[r²SCAN] ZrCoSi (P2_1/m), As substitutional on Si (next to 3 Co and 6 Zr), substitution level 1/12 (remark: doubtful: the average over energy may be far from the value at the Fermi level itself, and can even change the other way): electronic DOS in a window of about ±0.4 eV centered on the Fermi energy = 0.664 states/eV per atom